Simulation summary

HSE06-D3(BJ)//r2SCAN+rVV10 with a CCSD(T) cluster correction gives the etch step (*O)Si(OH)3 + H2O(g) + NH3(g) → *OH + NH3(g) + Si(OH)4(g) (H2O breaking the last Si-O back bond, with NH3 as the proton's relay; once the site has reacted with 2 H2O) on noncrystalline SiO2 surface with 4.1 OH per 100 Å² (at the Si that starts bonded to O at 1.60, O at 1.61, O at 1.63 and O at 1.64 Å, whose 1.63 Å bond breaks, 1.45 nm² cell) (remark: r2SCAN+rVV10 missed its lab check on barriers; a higher saddle may lie on the way; one patch of a glass that a learned potential made; one site of one small amorphous model; the reference surface relaxed to a lower form; the surface is metastable, as it has a lower form) a forward barrier from the adsorbed state of 1.34 eV, a saddle-point energy relative to the separated-reactant asymptote of 0.01 eV, a reverse barrier from an intermediate of 1.05 eV and an overall activation energy (maximum energy rise from any state to any later state, desorption included) of 2.29 eV.
HSE06-D3(BJ)//r2SCAN+rVV10 predicts that the reaction SiH(NMe2)3 → SiH(NMe2)2* + NMe2* (dissociative adsorption) on bare wz-ZnO(10-10) surface (1.34 nm² cell) (remark: r2SCAN+rVV10 missed its lab check on barriers; a lower path may exist; crowded by its periodic images; the saddle may be that of another motion) has an Ea (relative to the adsorbed state) of 0.34 eV, a ΔETS with reactants at infinite separation as reference of -2.09 eV, a backward reaction barrier of 0.03 eV and a max(Ej − Ei) over all states i and later states j of the reaction path of 0.34 eV.
r2SCAN+rVV10 predicts that the etch step (*Ge)3GeH + I(g) → (*Ge)3Ge• + HI(g) (I• taking H) on Ge(111), with one H on each top Ge atom (1.25 nm² cell) (remark: this method missed its lab check on barriers; a barrierless path may exist; a lower path may exist; no saddle was found; semilocal DFT tends to lower or remove radicals' barriers) has a forward barrier from the adsorbed state of 0.42 eV.
r2SCAN+rVV10 gives the reaction OH* + EtOH → OEt* + H2O (surface group's replacement) on anatase TiO2(001) surface hydroxylated with 4.7 singly coordinated (terminal) OH per nm² (1.28 nm² cell) (remark: not checked against measurements) an Ea (relative to the adsorbed state) of 0.37 eV, a ΔETS with reactants at infinite separation as reference of -0.48 eV, a barrier for the back reaction of the adsorbed products of 0.16 eV and an overall activation energy, largest rise from any state to a later one, with desorption included of 0.60 eV.
r2SCAN+rVV10 predicts that the reaction AsH2C(CH3)3(g) + CH3* → AsHC(CH3)3* + CH4(g) (exchange with a surface group; the molecule's H atom bonds to the surface group's C atom, and the rest of the molecule stays on the surface) at a surface In atom on otherwise bare InP(110) (a neighbouring P bears H, 1.47 nm² cell) (remark: not checked against measurements) has an Ea (relative to the adsorbed state) of 1.03 eV, a ΔETS with reactants at infinite separation as reference of -0.05 eV and a barrier for the back reaction of the adsorbed products of 1.34 eV.
r2SCAN+rVV10 predicts that the reaction CH3* → CH2* + H* (decomposition of an adsorbed fragment; the group's H moves to a surface P atom that is three or more bonds from its site, and its C atom bonds to a surface Ga atom that is two bonds from its site) at two bonded surface atoms (Ga-CH3 and P-H) on otherwise clean GaP(110) (1.25 nm² cell) (remark: this method missed its lab check on barriers) has a barrier height ΔE‡ of 3.03 eV and a ΔE‡_rev of 0.84 eV.
r2SCAN+rVV10 gives the etch step (*N)TiF3 + HCl(g) → *NH + TiClF3(g) (HCl breaking the last Ti-N back bond; once the site has reacted with 2 HF; Ti in place of the reacting Si atom; the site also has a dative bond to *NH; the site also has a dative bond to *NH2) on β-Si3N4(0001) with NH2 and NH coverages of 6.0 and 6.0 nm⁻² (1.50 nm² cell) (remark: this method missed its lab check on barriers; a higher saddle may lie on the way; a lower path may exist; a proton is already shared or passed in the adsorbed state; the reference surface relaxed to a lower form) a forward barrier from the adsorbed state of 4.19 eV.
HSE06-D3(BJ)//r2SCAN+rVV10 gives the reaction H(g) + NH2* → NH* + H2(g) (abstraction by a radical) at a surface Si atom on otherwise H-covered 3C-SiC(001)-2×1 (a neighbouring Si bears H, 1.52 nm² cell) (remark: r2SCAN+rVV10 missed its lab check on barriers; an electron probably moves on adsorption; the surface has already gained unpaired spins) an Ea (relative to the adsorbed state) of 1.20 eV.
rev-vdW-DF2//r2SCAN+rVV10 gives the etch step *RuI + *I → RuI2(g) (the Ru is an adatom, and takes I from the terrace) on Ru(0001) + 1.0 I nm⁻² (terrace) (1.01 nm² cell) (remark: not checked against measurements; its electronic state is in doubt; the initial surface has a lower form) an E_act of 0.10 eV.
HSE06-D3(BJ)//r2SCAN+rVV10 gives the reaction O-AlMe(OiPr)* + O3 → O-AlMe(OCMe2-OOOH)* (oxidant's insertion; following O-H* + AlMe2(OiPr) → O-AlMe(OiPr)* + CH4; the grafted Al is bonded to one O and one OH of the surface) on hydroxyl-terminated α-Al2O3(0001), 15.3 bridging OH per nm² (1.37 nm² cell) (remark: not checked against measurements; a barrierless path may exist; a higher saddle may lie on the way; a lower path may exist; a spin crossing wasn't calculated; an electron probably moves on adsorption; its electronic state is in doubt; one determinant describes ozone poorly; the surface has already gained unpaired spins) an Ea (relative to the adsorbed state) of 0.95 eV.
HSE06-D3(BJ)//r2SCAN+rVV10 predicts that the reaction B(C2H5)3(g) → B(C2H5)2* + C2H5* (dissociative adsorption; B(C2H5)2 goes to the N rest atom and C2H5 to the Ga adatom) at an adatom and the nearest rest atom (bare Ga and bare N) on clean GaN(000-1)-2×2 with Ga adatoms (1.05 nm² cell) (remark: r2SCAN+rVV10 missed its lab check on barriers) has an Ea (relative to the adsorbed state) of 0.29 eV, a ΔETS with reactants at infinite separation as reference of -0.99 eV, a backward reaction barrier of 2.49 eV and a max(Ej − Ei) over all states i and later states j of the reaction path of 0.29 eV.
rev-vdW-DF2//r2SCAN+rVV10 predicts that the reaction Zn(C2H5)2(g) → ZnC2H5* + C2H5* (dissociative adsorption; ZnC2H5 goes to the As atom and C2H5 to the Ga atom) at two top atoms that face each other across a trough (bare Ga and bare As) on GaAs(110) clean surface (1.35 nm² cell) (remark: r2SCAN+rVV10 missed its lab check on barriers) has an Ea (relative to the adsorbed state) of 0.10 eV, a ΔETS with reactants at infinite separation as reference of -0.61 eV, a backward reaction barrier of 0.22 eV and a max(Ej − Ei) over all states i and later states j of the reaction path of 0.10 eV.